DFT results

At the r2SCAN level, β-CaB2H8 (space group No. 84) shows a vibrational contribution to the free energy at 50 K of 200 meV atom⁻¹, a vibrational contribution to the free energy at 100 K of 199 meV atom⁻¹, a vibrational contribution to the free energy at 200 K of 194 meV atom⁻¹, a vibrational contribution to the free energy at 298 K of 184 meV atom⁻¹, a vibrational contribution to the free energy at 600 K of 135 meV atom⁻¹ and a vibrational contribution to the free energy at 1000 K of 33 meV atom⁻¹.
According to r2SCAN, paulmooreite (Pb2As2O5) has a vibrational contribution to the free energy at 50 K of 52 meV atom⁻¹, a vibrational contribution to the free energy at 100 K of 48 meV atom⁻¹, a vibrational contribution to the free energy at 200 K of 31 meV atom⁻¹, a vibrational contribution to the free energy at 298 K of 5 meV atom⁻¹, a vibrational contribution to the free energy at 600 K of -111 meV atom⁻¹ and a vibrational contribution to the free energy at 1000 K of -322 meV atom⁻¹.
At the r2SCAN level, 24R-SiC (space group No. 160) shows a vibrational contribution to the free energy at 50 K of 112 meV atom⁻¹, a vibrational contribution to the free energy at 100 K of 112 meV atom⁻¹, a vibrational contribution to the free energy at 200 K of 110 meV atom⁻¹, a vibrational contribution to the free energy at 298 K of 104 meV atom⁻¹, a vibrational contribution to the free energy at 600 K of 58 meV atom⁻¹ and a vibrational contribution to the free energy at 1000 K of -51 meV atom⁻¹.
At the r2SCAN level, orthorhombic Sn7TiO16 (space group No. 71) shows a vibrational contribution to the free energy at 50 K of 71 meV atom⁻¹, a vibrational contribution to the free energy at 100 K of 70 meV atom⁻¹, a vibrational contribution to the free energy at 200 K of 63 meV atom⁻¹, a vibrational contribution to the free energy at 298 K of 48 meV atom⁻¹, a vibrational contribution to the free energy at 600 K of -31 meV atom⁻¹ and a vibrational contribution to the free energy at 1000 K of -191 meV atom⁻¹.
At the r2SCAN level, orthorhombic Ru2CaO6 (space group No. 62) shows a vibrational contribution to the free energy at 50 K of 68 meV atom⁻¹, a vibrational contribution to the free energy at 100 K of 67 meV atom⁻¹, a vibrational contribution to the free energy at 200 K of 60 meV atom⁻¹, a vibrational contribution to the free energy at 298 K of 46 meV atom⁻¹, a vibrational contribution to the free energy at 600 K of -34 meV atom⁻¹ and a vibrational contribution to the free energy at 1000 K of -195 meV atom⁻¹.
According to r2SCAN, triclinic IrP3O9 (space group No. 2) has a vibrational contribution to the free energy at 50 K of 101 meV atom⁻¹, a vibrational contribution to the free energy at 100 K of 100 meV atom⁻¹, a vibrational contribution to the free energy at 200 K of 93 meV atom⁻¹, a vibrational contribution to the free energy at 298 K of 80 meV atom⁻¹, a vibrational contribution to the free energy at 600 K of 13 meV atom⁻¹ and a vibrational contribution to the free energy at 1000 K of -127 meV atom⁻¹.
At the r2SCAN level, monoclinic Cr2Ag2SbS6 (space group No. 12) shows a vibrational contribution to the free energy at 50 K of 39 meV atom⁻¹, a vibrational contribution to the free energy at 100 K of 35 meV atom⁻¹, a vibrational contribution to the free energy at 200 K of 17 meV atom⁻¹, a vibrational contribution to the free energy at 298 K of -10 meV atom⁻¹, a vibrational contribution to the free energy at 600 K of -136 meV atom⁻¹ and a vibrational contribution to the free energy at 1000 K of -360 meV atom⁻¹.
At the r2SCAN+U level, monoclinic SnCoBi2O6 (space group No. 14) shows a vibrational contribution to the free energy at 50 K of 51 meV atom⁻¹, a vibrational contribution to the free energy at 100 K of 49 meV atom⁻¹, a vibrational contribution to the free energy at 200 K of 35 meV atom⁻¹, a vibrational contribution to the free energy at 298 K of 13 meV atom⁻¹, a vibrational contribution to the free energy at 600 K of -94 meV atom⁻¹ and a vibrational contribution to the free energy at 1000 K of -292 meV atom⁻¹.
According to r2SCAN, orthorhombic HfNd2S5 (space group No. 62) has a vibrational contribution to the free energy at 50 K of 36 meV atom⁻¹, a vibrational contribution to the free energy at 100 K of 33 meV atom⁻¹, a vibrational contribution to the free energy at 200 K of 16 meV atom⁻¹, a vibrational contribution to the free energy at 298 K of -10 meV atom⁻¹, a vibrational contribution to the free energy at 600 K of -135 meV atom⁻¹ and a vibrational contribution to the free energy at 1000 K of -358 meV atom⁻¹.
At the r2SCAN level, rhombohedral BiCaF6 (space group No. 148) shows a vibrational contribution to the free energy at 50 K of 39 meV atom⁻¹, a vibrational contribution to the free energy at 100 K of 35 meV atom⁻¹, a vibrational contribution to the free energy at 200 K of 16 meV atom⁻¹, a vibrational contribution to the free energy at 298 K of -12 meV atom⁻¹, a vibrational contribution to the free energy at 600 K of -140 meV atom⁻¹ and a vibrational contribution to the free energy at 1000 K of -368 meV atom⁻¹.
At the r2SCAN level, KCu2(SO4)2(OH)2 (space group C2/m) shows a vibrational contribution to the free energy at 50 K of 112 meV atom⁻¹, a vibrational contribution to the free energy at 100 K of 110 meV atom⁻¹, a vibrational contribution to the free energy at 200 K of 101 meV atom⁻¹, a vibrational contribution to the free energy at 298 K of 86 meV atom⁻¹, a vibrational contribution to the free energy at 600 K of 9 meV atom⁻¹ and a vibrational contribution to the free energy at 1000 K of -142 meV atom⁻¹.
According to r2SCAN, CuIn5S8 (space group C2) has a vibrational contribution to the free energy at 50 K of 35 meV atom⁻¹, a vibrational contribution to the free energy at 100 K of 30 meV atom⁻¹, a vibrational contribution to the free energy at 200 K of 10 meV atom⁻¹, a vibrational contribution to the free energy at 298 K of -19 meV atom⁻¹, a vibrational contribution to the free energy at 600 K of -153 meV atom⁻¹ and a vibrational contribution to the free energy at 1000 K of -389 meV atom⁻¹.
According to r2SCAN, monoclinic CuBSeS (space group No. 9) has a vibrational contribution to the free energy at 50 K of 55 meV atom⁻¹, a vibrational contribution to the free energy at 100 K of 53 meV atom⁻¹, a vibrational contribution to the free energy at 200 K of 41 meV atom⁻¹, a vibrational contribution to the free energy at 298 K of 20 meV atom⁻¹, a vibrational contribution to the free energy at 600 K of -81 meV atom⁻¹ and a vibrational contribution to the free energy at 1000 K of -271 meV atom⁻¹.
At the r2SCAN level, rhombohedral Zn5Se4S (space group No. 160) shows a vibrational contribution to the free energy at 50 K of 30 meV atom⁻¹, a vibrational contribution to the free energy at 100 K of 26 meV atom⁻¹, a vibrational contribution to the free energy at 200 K of 6 meV atom⁻¹, a vibrational contribution to the free energy at 298 K of -25 meV atom⁻¹, a vibrational contribution to the free energy at 600 K of -163 meV atom⁻¹ and a vibrational contribution to the free energy at 1000 K of -405 meV atom⁻¹.
According to r2SCAN, orthorhombic SrN6 (space group No. 70) has a vibrational contribution to the free energy at 50 K of 105 meV atom⁻¹, a vibrational contribution to the free energy at 100 K of 103 meV atom⁻¹, a vibrational contribution to the free energy at 200 K of 91 meV atom⁻¹, a vibrational contribution to the free energy at 298 K of 72 meV atom⁻¹, a vibrational contribution to the free energy at 600 K of -18 meV atom⁻¹ and a vibrational contribution to the free energy at 1000 K of -187 meV atom⁻¹.
At the r2SCAN+U level, orthorhombic FeGd3O6 (space group No. 36) shows a vibrational contribution to the free energy at 50 K of 57 meV atom⁻¹, a vibrational contribution to the free energy at 100 K of 55 meV atom⁻¹, a vibrational contribution to the free energy at 200 K of 45 meV atom⁻¹, a vibrational contribution to the free energy at 298 K of 26 meV atom⁻¹, a vibrational contribution to the free energy at 600 K of -70 meV atom⁻¹ and a vibrational contribution to the free energy at 1000 K of -254 meV atom⁻¹.